DFT results

| crystal | case | functional | remark | isotropic part of the ⁷⁵As hyperfine interaction [MHz] | ⁷⁵As dipolar hyperfine coupling A_dip (A∥ = A_iso + 2A_dip) [MHz] |
|---|---|---|---|---|---|
| GaAs | palladium on the gallium site (Pd_Ga), charge -1, spin 1, about C3v symmetry, nucleus: As with 4 Ga at 2.45 to 2.47 Å, 6.18 Å from the atom with the most spin, mean of 6 alike | DD-PBE0 on HSE06 geometries | the ground state is unsure; sensitive to the k-mesh; the isotropic part lacks core polarization | 19.4 | 6.37 |